## tetragonal BaCa4Sr8 [I4/m, no. 87]
DFT (r2SCAN) results
ω_p,mid/ω_p,max (principal values): 0.89
flat-surface solar absorptance: 29 %
luminous transmittance in daylight (10 nm film): 67 %
localised surface plasmon Q factor (−ε_1/ε_2) for 633 nm light: 1.89
reflectance R at λ = 633 nm: 74 %
polarization-dependent reflectance difference (633 nm): 4 points

## orthorhombic CuPd2Pt(110) [Cmmm, no. 65]
DFT (r2SCAN) results
surface formation energy: 1.63 J m⁻²

## Ta2Ni3Ga [P63/mmc], (20-23) surface
DFT (r2SCAN) results
surface formation energy: 2.57 J m⁻²

## β-Fe2Mo3O12
HSE06, on the structure from r2SCAN+U+rVV10 results
high-frequency dielectric constant ε_∞: 3.68

## rhombohedral Ba3O9Y4 [R32, no. 155]
r2SCAN0, of the electrons alone, at long wavelengths results
n_max − n_min: 0.016
optical refractive index: 1.882

## monoclinic NO2Zr5(11-1) [C2/c, no. 15]
DFT (r2SCAN) results
surface formation energy: 1.86 J m⁻²

## tetragonal Au2SnSr2 [P4/mbm, no. 127]
r2SCAN+rVV10 results
bulk modulus B_0: 51 GPa

## Fe2B2O5 [P-1]
r2SCAN+U results
mean free path at which the normalized cumulative κ_ph reaches 0.5 at room temperature in r²SCAN+U BTE calculations: 22.4 nm
four-phonon contribution to the total scattering rate of heat-carrying phonons at room temperature (BTE, r2SCAN+U): 11.0 %